First-principles data

r2SCAN+rVV10 on rescaled rev-vdW-DF2 geometries run on W_Ru in Ru(10-11) (site depth 4.4 Å) (remark: the same calculation in rev-vdW-DF2 missed its lab check on pure metals) finished: substitutional energy of W at the Ru site (μ_W and μ_Ru from the pure solids) = -0.21 eV
RPBE on rescaled rev-vdW-DF2 geometries run on ferromagnetic Ni(111) with one Ni atom at a depth of 2.0 Å replaced by Ta (remark: the same calculation in rev-vdW-DF2 missed its lab check on pure metals) finished: substitution energy of Ta for Ni relative to solid Ta and ferromagnetic bulk Ni = -1.16 eV, segregation energy relative to the equivalent site 4.0 Å below the surface (negative if this site is favored) = -0.28 eV
RPBE on rescaled rev-vdW-DF2 geometries run on substitutional Cu at the Ti site 1.1 Å below the Si/Ti-terminated Ti5Si3(0001) surface (remark: the same calculation in rev-vdW-DF2 missed its lab check on pure metals) finished: substitutional energy of Cu at the Ti site (μ_Cu and μ_Ti from the pure solids) = 1.75 eV, segregation energy relative to the equivalent site 3.8 Å below the surface (negative if this site is favored) = 0.34 eV
r2SCAN+rVV10 on rescaled rev-vdW-DF2 geometries run on Ir_Ta defect 3.3 Å beneath the Si-terminated (10-12) surface of TaSi2 (remark: the same calculation in rev-vdW-DF2 missed its lab check on pure metals) finished: substitutional energy of Ir at the Ta site (μ_Ir and μ_Ta from the pure solids) = 0.77 eV, segregation energy relative to the equivalent site 4.2 Å below the surface (negative if this site is favored) = -0.40 eV
r2SCAN+rVV10 on rescaled rev-vdW-DF2 geometries run on H substituting for one Si atom at a depth of 2.7 Å in Si-terminated IrSi(011), b < a < c setting (remark: the same calculation in rev-vdW-DF2 missed its lab check on pure metals) finished: ΔE_sub for H replacing Si, gas-phase ½ H2 and solid Si references = 2.96 eV
r2SCAN+rVV10 on rescaled rev-vdW-DF2 geometries run on Nb in place of one Al atom 4.2 Å below the Al/Ni-terminated NiAl(110) surface (remark: the same calculation in rev-vdW-DF2 missed its lab check on pure metals) finished: substitutional energy of Nb at the Al site (μ_Nb and μ_Al from the pure solids) = 1.65 eV
r2SCAN+rVV10 on rescaled rev-vdW-DF2 geometries run on Sb_Si in C54-TiSi2(131) (Si/Ti termination, site depth 4.6 Å), lattice parameters a < b < c (remark: the same calculation in rev-vdW-DF2 missed its lab check on pure metals) finished: substitutional incorporation energy (Sb source: gaseous SbH3 minus 3/2 H2, Si sink: crystalline Si) = -0.29 eV
rev-vdW-DF2 run on Ga in place of one Sc atom in the top plane of the Sc-terminated ScSi(010) surface, axes c < a < b (remark: this method missed its lab check on pure metals; run without spin, though it may be magnetic) finished: substitutional incorporation energy (Ga source: gaseous GaH3 minus 3/2 H2, Sc sink: crystalline Sc) = 0.34 eV